When N substituting for O (site 1 of 2) in rhombohedral CdBi2PbO6 (R3, no. 146) (1/24 substitution) is calculated with HSE06, the doped-site bond distance d_avg, averaged over the 4 nearest neighbours is 2.344 Å.
When Fe substituting for Zn in InGaZnO4 (R3m) (1 in 4) is calculated with r2SCAN (remark: doubtful: the run may have ended in a false, metastable or unconverged electronic or spin state), the doped-site bond distance d_avg, averaged over the 4 nearest neighbours is 1.974 Å.
We ran r2SCAN on As substituting for S (site 1 of 6) in LaYb3S6 (P21/m) (1 in 24) and found that its doped-site bond distance d_avg, averaged over the 4 nearest neighbours is 2.442 Å and its volume change per atom is 2.523 %.
When Sc substituting for Ge (site 1 of 2) in GeSe2 (Fdd2) (1 in 12) is calculated with r2SCAN, the doped-site bond distance d_avg, averaged over the 4 nearest neighbours is 2.674 Å and the volume change per atom is -0.155 %.
We ran r2SCAN on Se substituting for C (site 1 of 7) in 21R-SiC (R3m) (14.3% Se) and found that its doped-site bond distance d_avg, averaged over the 4 nearest neighbours is 2.876 Å and its volume change per atom is 17.90 %.
When Si substituting for Al (next to 3 As and 1 Sb) in monoclinic In4Al3As4Sb3 (Cm, no. 8) (1/9 substitution) is calculated with r2SCAN (remark: doubtful: the k-mesh, or the interpolation on it, may be too coarse), the doped-site bond distance d_avg, averaged over the 4 nearest neighbours is 2.599 Å.
When Sb substituting for Ag (site 2 of 2) in tetragonal AuAg2GeSe4 (I-4, no. 82) (1/8 substitution) is calculated with r2SCAN, the doped-site bond distance d_avg, averaged over the 4 nearest neighbours is 2.772 Å and the volume change per atom is 0.898 %.
We ran r2SCAN on Ir substituting for Cu in Cu3AsS4 (P-43m) (1 in 12) and found that its doped-site bond distance d_avg, averaged over the 4 nearest neighbours is 2.237 Å and its volume change per atom is 1.201 %.